* oxygen at the coincidence-lattice interface of iridium (111) with the tantalum-terminated (0001) face of WC-type TaN, on the most loosely packed Ir site, 1.02 nm²/solute, 16:13 matched surface cells, rotated 13.9°, TaN strained by 2.7%/2.7%: r2SCAN (remark: not checked against measurements; an idealized interface, with no sites tried inside the TaN; the solute relaxes over 1 Å off that site) segregation energy from a substitutional site in bulk Ir (negative if bound) -3.56 eV
* Mn at the coincidence interface of Ir(111) with Ti-terminated TiN(111), substituting on the most compressed Ir site, one solute atom per 1.02 nm², matched at 16:13 surface cells, rotated by 13.9°, TiN strained by 0.8% and 0.8%: r2SCAN (remark: not checked against measurements; an idealized interface, with no sites tried inside the TiN) segregation energy from a substitutional site in bulk Ir (negative if bound) 0.01 eV
* silicon solute at the Σ7 CSL symmetric tilt boundary (321)[-111] in fcc iridium, segregation site: most compressed Ir, boundary area per solute atom = 0.83 nm²: r2SCAN (remark: this method missed its lab check) segregation energy from a substitutional site in bulk Ir (negative if bound) 0.02 eV
* F at the coincidence interface of Ir(111) with cubic (3C) SiC(111) terminated by Si, solute replacing Ir, d = 0.2 Å from the interface plane, solute density 1/0.77 nm⁻², coincidence cell 4:3, twist 30°, ε(SiC) = 1.9%, 1.9%: r2SCAN (remark: not checked against measurements; an idealized interface, with no sites tried inside the SiC) segregation energy from a substitutional site in bulk Ir (negative if bound) -2.62 eV
* Th at the coherent Ir(111)/Ru(0001) interface, areal solute density 1/0.77 nm⁻², commensurate 1:1 surface cells, θ = 0°, ε(Ru) = 0.5%, 0.5%: RPBE (remark: not checked against measurements; an idealized interface, with no sites tried inside the Ru) segregation energy from a substitutional site in bulk Ir (negative if bound) (most stable site) 0.01 eV
* Th-segregated Ir(111)/Ti(0001) coincidence interface, substituting on the most compressed Ir site, one solute atom per 1.02 nm², matched at 16:13 surface cells, rotated by 13.9°, Ti strained by 2.7% and 2.7%: r2SCAN (remark: not checked against measurements; an idealized interface, with no sites tried inside the Ti; the interface's composition is only metastable; a lower structure may exist) segregation energy from a substitutional site in bulk Ir (negative if bound) -0.36 eV
* Mn at the Ir(111)/β-Si3N4(0001) coincidence interface, on the highest-compression Ir site, 1 solute per 1.60 nm², 25:3 surface-cell ratio, 30° in-plane rotation, Si3N4 under 3.2% and 3.2% strain: r2SCAN (remark: not checked against measurements; an idealized interface, with no sites tried inside the Si3N4) segregation energy from a substitutional site in bulk Ir (negative if bound) 0.42 eV
* Cl at the coincidence interface of Ir(111) with Al-terminated α-Al2O3(0001), substituting on the most open Ir site, one solute atom per 0.77 nm², matched at 3:1 surface cells, rotated by 30°, Al2O3 strained by -1.1% and -1.1%: r2SCAN (remark: not checked against measurements; an idealized interface, with no sites tried inside the Al2O3; the cell's two interfaces act on each other across the thin layer) segregation energy from a substitutional site in bulk Ir (negative if bound) -2.17 eV